First-principles data

HSE06-D3(BJ)//r²SCAN+rVV10 run on AlN(101̄0) passivated with OH on Al and H on N, one on each top-layer atom, reaction O-H* + Ti(NMe2)4 → O-Ti(NMe2)3* + HNMe2 (first ligand exchange), 0.93 nm² cell (remark: not checked against measurements; other bonds change too) finished: energy of the separated products relative to the separated reactants = -1.56 eV, product-complex energy relative to the separated reactants (products adsorbed, not yet desorbed) = -1.44 eV, desorption energy of the volatile product = -0.12 eV
DD-PBE0 on HSE06 geometries run on InGaZnO₄ in P2/m, No. 10, nitrogen replacing oxygen adjacent to nitrogen replacing oxygen, Ga and Zn ordered in rows, charge +1, spin 1/2, on the O site with 2 Ga and 2 Zn at a mean 1.99 Å and the O site with 2 Ga and 2 Zn at a mean 1.99 Å, about C2h symmetry, nucleus: Ga with 5 O at 1.88 to 2.16 Å, 3.55 Å from the atom with the most spin, mean of 4 alike (remark: the isotropic part lacks core polarization) finished: gallium-69 contact hyperfine constant = -2.96 MHz, dipolar hyperfine coupling T(⁶⁹Ga) (A∥ = A_iso + 2T) = 0.33 MHz
HSE06 on r²SCAN geometries run on amorphous indium gallium oxide with an atomic In:Ga ratio of 1:5, O atom (bonded to 3 Ga; to 4 Ga without the defect; 3.33 Å from the defect) at interstitial H (charge +1; as a hydroxyl; nearest metals Ga at 2.5 Å, Ga at 2.6 Å, In at 2.7 Å, Ga at 3.2 Å and Ga at 3.4 Å) (remark: such values missed their lab check; a learned potential made the glass; includes a lasting rearrangement of the glass) finished: oxygen-17 quadrupolar coupling C_Q = 3.79 MHz
TASK run on O interstitial near the amorphous Al₂O₃/amorphous InGaZnO₄ interface, 0.9 Å into the amorphous Al2O3 from interface 2, bonded to 2 O at charge +2, bonded to 3 Al at charge -2 (remark: one site in one model; not converged with the cell's size; the same calculation in HSE06 missed its lab check) finished: Hubbard U of the defect level, U_eff, with q = -1 as the middle charge state = -0.25 eV
LAK ΔSCF on r²SCAN geometries run on Mo(110)/amorphous Al₂O₃/Mo(110) stack, Al atom (bonded to 3 O at 1.79 to 1.91 Å and 2 Mo at 2.66 to 2.97 Å; 2.3 Å into the amorphous Al2O3 from the electrode's outer plane) in a stack (remark: atoms' shifts narrowly missed their lab check; one small model of the interface; the stack has a lower, rebuilt form; the shift's zero is unsure by a few tenths of an eV; the frozen core made Al's shifts 12% off in test molecules) finished: ΔEB(Al 2p) relative to the a-Al₂O₃ average taken 3–5.5 Å from the metal electrode = -1.74 eV
transition-state theory with Eckart tunneling on r²SCAN-D4//ωB97X-D3(BJ) run on RhCl(PF₃)₂ + SiHCl₃ → Rh(SiCl₃)(PF₃)₂ + HCl (silylation, gas phase) (remark: not checked against measurements; overstated, as the saddle lies below the reactants) finished: log₁₀[k∞(100 °C)/(cm³ molec⁻¹ s⁻¹)] = -12.9, log₁₀[k∞(200 °C)/(cm³ molec⁻¹ s⁻¹)] = -13.3, log₁₀[k∞(300 °C)/(cm³ molec⁻¹ s⁻¹)] = -13.6, log₁₀[k∞(400 °C)/(cm³ molec⁻¹ s⁻¹)] = -13.8
r²SCAN+rVV10 run on bare Al(111), reaction OH* → O* + H* (ligand's decomposition on a metal; following H2O → OH* + H), 1.10 nm² cell finished: ZPVE correction to the activation barrier = -0.18 eV, zero-point vibrational energy (ZPVE) correction to the reaction energy = -0.14 eV
harmonic transition-state theory on rev-vdW-DF2 run on reaction Ir(MeCp)(cod)* → Ir(cyclo[C(CH2)CHCHCHCH])(cod)* + H* on Ir(211) precovered with 7.7 CO per nm², 1.82 nm² cell, cod: 1,5-cyclooctadiene (remark: this method missed its lab check on clean surfaces' barriers; any barrier to entering the layer is left out; may be too fast, as any rise to the separated fragments isn't counted) finished: log10(sr) at 300 °C, with sr the reactive sticking coefficient without blocking by the layer = 0.0
hybrid DFT (HSE06) run on β-Si₃N₄, carbon replacing silicon adjacent to magnesium replacing silicon, charge -1, spin 1/2, about C1 symmetry, nucleus: N with 2 Si at 1.68 Å and 1 Mg at 1.97 Å, 2.59 Å from the atom with the most spin finished: local p-channel spin population (PAW-sphere projection) = 0.173 electrons
rev-vdW-DF2 run on Al(CH₃)₂Cl(ads) → Al(CH₃)₂(ads) + Cl(ads) on Al-terminated RuAl(100) at an EtCp precoverage of 2.5 nm⁻², 1.61 nm² cell (remark: this method missed its lab check on clean surfaces' barriers; the saddle has no imaginary mode on a rigid slab; the layer rearranges into a higher form than its reference, and a lower one may exist; the search may have missed a lower arrangement of the layer; the clean surface's cell may differ in width; it binds differently on the clean surface) finished: transition-state energy relative to that on the clean surface, both referenced to the gas phase = 0.78 eV
r²SCAN+rVV10//rev-vdW-DF2 run on the reaction Al(C2H5)3Br* → Al(C2H5)3* + Br* on Al-terminated D023-ZrAl3(110) (remark: this method puts whole depositions too far uphill) finished: ΔE_rxn (species adsorbed separately) = -0.69 eV
r²SCAN on HSE06 geometries run on monoclinic HfO₂ in P2₁/c, No. 14, niobium replacing hafnium adjacent to an oxygen vacancy, charge -3, spin 1, on the O site with 3 Hf at a mean 2.08 Å, about C1 symmetry, nucleus: O with 3 Hf at 2.04 to 2.24 Å and 1 Nb at 2.23 Å, 2.23 Å from the atom with the most spin (remark: the ground state is unsure; in a test radical the isotropic part was over 25% off the all-electron value) finished: isotropic ¹⁷O HFCC = -3.41 MHz, uniaxial hyperfine constant b of the oxygen-17 nucleus (A∥ = a + 2b) = -2.49 MHz
DFT (r2SCAN) run on a-InGaZnO (In:Ga:Zn = 2:1:3), O atom (bonded to 1 In, 1 Ga and 2 Zn; 3.13 Å from the defect) at an O vacancy holding two H (charge +2; as one H on metal and a hydroxyl; the missing O was bonded to 3 In and 1 Zn; nearest metals In at 2.0 Å, Zn at 2.3 Å, In at 2.4 Å, In at 2.8 Å and Zn at 2.8 Å) (remark: not checked against measurements; a learned potential made the glass; without the cell's charged background, about 0.2 eV higher per unit of positive charge; with the core hole its sign may differ) finished: initial-state contribution to the O 1s binding energy shift from the average over O atoms in the defect-free film = 0.79 eV, change in the atom's initial-state O 1s binding energy on introducing the defect = 0.34 eV
DD-RSH-CAM run on cubic ZnTe, silver interstitial (remark: the guest may have taken a host atom's site) finished: d_min(Ag–Te), q = -1 = 2.65 Å
LAK ΔSCF on r²SCAN geometries run on sandwich of non-crystalline HfO₂ between tungsten (110) slabs enriched in oxygen by 6.2 atoms per nm², added O atom (bonded to 3 W at 2.03 to 2.08 Å; 1.3 Å outside the electrode's outer plane) at interstitial O (1.3 Å outside the electrode's outer plane) in a stack (remark: atoms' shifts narrowly missed their lab check; one small model of the interface; the stack has a lower, rebuilt form; includes a wider rearrangement of the stack; the shift's zero is unsure by a few tenths of an eV) finished: O 1s binding energy shift with respect to the average in defect-free amorphous HfO₂ at 3–5.5 Å from the metal = -0.66 eV
r²SCAN+rVV10 run on S-adsorbed ZrN(100) (θ = 7.2 S/nm², initially adsorbate-free surface), 0.84 nm² cell (remark: a rebuilt layer, which a real surface needn't reach; from a provisional projection; the slab may be too thin) finished: average S–Zr ICOHP of added S bonded to 3 Zr = -3.52 eV, avg. S-Zr bond order from ICOBI, added S on 3 Zr = 0.67
HISS run on SiO2 on Si0.5Ge0.5(001) strained to Si, Si dangling bond (backed by two Si and one Ge, a model of the Pb1 centre) near the interface, 1.0 Å into the Si0.5Ge0.5 from interface 1, total charge 0, reaction: Si• + HF → Si-F + H (remark: one path at one site in one model; a route with other bond changes is lower; the released atom ends up bonded, not free; not checked against measurements) finished: activation energy of the forward reaction = 2.01 eV, activation energy for the reverse reaction, Ea,r = 1.70 eV
DFT (r2SCAN) run on Pt in Fm3̄m, No. 225, Pt-site Sb at the energy barrier top for 1/6[112̄] shear on (111) finished: Bader charge of Sb at the site nearest the fault plane = 1.10 e, dNN(Sb), site closest to fault plane = 2.775 Å, antimony Bader net charge away from the fault (bulk-like site) = 1.13 e, Sb nearest-neighbour distance far from the fault plane = 2.796 Å, relaxation volume at a bulk-like site far from the fault plane = 4.4 Å3
ωB97M-V/SMD//B3LYP-D4 run on aqueous cleavage of the Si-O bond of Si(OSiH3)2(O⁻)-OSiH3 (a cluster model of SiO2 in an alkali) by HF, 3 further explicit waters, etchant at 1 mol/L, associative path (remark: this method missed its lab check) finished: gas-phase electronic contribution to the activation free energy at 25 °C = 9.4 kJ/mol, continuum solvation contribution to the Gibbs energy of activation at 25 °C = 36.2 kJ/mol, ZPE part of the Gibbs barrier (25 °C) = -0.3 kJ/mol, thermal enthalpy term ΔH‡_therm of the Gibbs energy of activation at 25 °C = -3.7 kJ/mol, -TΔS term in the Gibbs free energy barrier at 25 °C = 8.5 kJ/mol
LAK on r²SCAN geometries run on amorphous indium gallium oxide with an atomic In:Ga ratio of 1:1, O atom (bonded to 3 In and 1 Ga at 1.89 to 2.59 Å), defect-free, quenched sample 5 (remark: such values missed their lab check; a learned potential made the glass) finished: oxygen-17 quadrupolar coupling C_Q = -3.19 MHz
hybrid DFT (HSE06) run on vacant N site near the boundary between Al₂O₃ and Al₀.₂₅Ga₀.₇₅N(0001), 0.9 Å into the Al0.25Ga0.75N from interface 2, the N face, (000-1), of Al0.25Ga0.75N against Al2O3, total charge +2, reaction: H in the N vacancy → the vacancy + H on a nearby anion (remark: one path at one site in one model; the products have a lower arrangement; not checked against measurements) finished: activation energy for the reverse reaction, Ea,r = 0.37 eV, reaction energy, ΔE = 1.58 eV
DFT (r2SCAN) run on amorphous gallium zinc oxide with an atomic Ga:Zn ratio of 2:1, 12 non-hydroxyl O atoms (those within 4 Å of the defect) at interstitial H (charge +1; as a hydroxyl; nearest metals Ga at 2.4 Å, Ga at 2.4 Å, Ga at 2.6 Å, Ga at 2.9 Å and Ga at 2.9 Å) (remark: not checked against measurements; a learned potential made the glass; includes a lasting rearrangement of the glass; without the cell's charged background, about 0.2 eV higher per unit of positive charge) finished: average initial-state O 1s core-level binding energy shift relative to the same atoms in the defect-free structure = -0.12 eV
HISS run on an As vacancy near the interface of Al2O3 on In0.5Ga0.5As(110), 3.1 Å into the In0.5Ga0.5As from interface 1, the upper (110) face of In0.5Ga0.5As against Al2O3, at a site bonded to 2 Ga + 2 In (remark: one site in one model; not converged with the cell's size; the same calculation in HSE06 missed its lab check) finished: Hubbard U of the defect level, U_eff, with q = +2 as the middle charge state = -0.30 eV
optB86b-vdW on r²SCAN geometries run on ZrSi₂ in Cmcm, No. 63, indium replacing silicon, the lowest of the inequivalent sites (remark: not checked against measurements) finished: defect formation energy of dissolved In, chemical potentials fixed by bulk In and bulk Si = 0.74 eV